Calculated properties

According to GGA-PBEsol, h-BN-like AlN with 8.33% B substitution on the cation sublattice, layers constrained to be planar (clamped to the wurtzite phase's (0001) plane at 0% biaxial strain, one quasi-random Al44B4N48 cell) (remark: the same calculation in HSE06 missed its lab check) has a calculated band gap E_g (counting any defect levels) of 3.49 eV.

At the r2SCAN+rVV10 level, tricarbonyl(1,3-cyclohexadiene)ruthenium adsorbed on bare α-MoO3(010) (coverage 0.77 per nm², intact) (remark: the gap nearly closes, so it's sensitive to the cell and method) shows an E_def(surface) of 0.03 eV, a distortion energy of the adsorbate, E_dist,ads of 0.02 eV, an interaction term of the adsorption energy, with adsorbate and surface in their deformed geometries of -0.59 eV and a change in nonlocal dispersion energy on adsorption of -0.40 eV.

According to DLPNO-CCSD(T)/CBS//B3LYP-D4 plus ωB97M-V/SMD solvation, the aqueous cleavage of the Ge-H bond of GeH(GeH3)2-H (a cluster model of germanium) by OH⁻ (no further explicit waters, etchant at 1 mol/L, direct path with no adduct) (remark: this method missed its lab check; with so few waters the separated reactants lie too high, so the etchant seems too reactive) has a Gibbs free energy of the reactant complex relative to the separated reactants at 25 °C of 15.0 kJ mol⁻¹, a Gibbs free energy of the intermediate (bond cleaved, new group on the central atom) relative to the separated reactants at 25 °C of 80.0 kJ mol⁻¹, a G_rel of the 2nd TS (H transfer, 25 °C, reference: reactants at infinite separation) of 81.1 kJ mol⁻¹ and a G(product complex) − G(separated reactants) at 25 °C of 5.8 kJ mol⁻¹.

According to r2SCAN+rVV10//rev-vdW-DF2, the Ti(CH3)(NH)Cl3* + H* → Ti(NH)Cl3* + CH4* step on the (100) surface of TiN with mixed N/Ti termination (remark: the same calculation in rev-vdW-DF2 missed its lab check) has an E_TS − E_IS, with the reactants adsorbed separately as the initial state of 1.18 eV.

According to HSE06 hybrid DFT, the Al_Ti substitutional defect in the TiN(001)/m-ZrO2(010)/TiN(001) heterostructure with 5.5 O/nm² in excess (1.0 Å from the electrode's outer plane at interface 1, at a site bonded to 5 N + 1 O, 9.2×10¹³ per cm²) (remark: one site in one model; the defect moves or rebonds away from this site; only its sign was checked against measurements) has an electron Schottky barrier shift (positive if the effective work function rises) of -0.07 eV.

According to HSE06 hybrid DFT, Si-site Sn in Si2N2O (disilicon dinitride oxide) in Cmc21 (net spin 1 μB at charge -1 and 0 μB at charge -2) (remark: one charge is never the lowest (negative U); one vibration describes it poorly; such barriers missed their lab check, and real ones can be far lower) has a classical barrier for electron capture at charge state -1 (configuration-coordinate diagram) of 0.03 eV, an E_b (Marcus), electron capture, q = -1 of 0.00 eV and a hole capture barrier from Marcus theory (initial charge state -2) of 0.72 eV.

At the LC-ωPBE-D3(BJ)/SMD//B3LYP-D4 level, aqueous Ge-Si scission with F⁻ as the etching species (Ge(SiH3)3-SiH3 cluster for SiGe) (3 further explicit waters, etchant at 1 mol/L, direct path with no adduct) (remark: this method missed its lab check; ωB97M-V's barriers for Ge and SiGe are far above those from measured etch rates) shows an activation free energy at 25 °C (largest rise from the reactants or any earlier minimum) of 199.6 kJ mol⁻¹ and a common logarithm of the transition-state theory (TST) rate per bond per second in 1 molar etchant at 25 °C of -22.2.

At the r2SCAN ΔSCF on r2SCAN+rVV10 geometries level, a Cl atom (in Cl2Si; bonded to Si; one of 2 alike) of reacted SiHCl3 (split into Cl2Si (on Co and Si), H (on Si) and Cl (on Co and Si)) on bare CoSi2(111), ending in a Si-Co-Si trilayer (coverage 0.91 per nm²) (remark: its lab check passed, but had no case like this; other products may be lower) shows a BE(Cl 2p3/2) relative to the Fermi edge with single-line experimental calibration of 199.15 eV.